DFT results

Within HSE06, Au2NaO4 (space group No. 88) is found to have a sizes of the largest moments within atomic spheres (O) of 0.17 μB and a sizes of the largest moments within atomic spheres (Au) of 0.12 μB.
La2RuZn (space group P21/m) was studied in r²SCAN, where its interband ε2 (3 eV) equals 15 and its interband ε2 (5 eV) equals 5.6.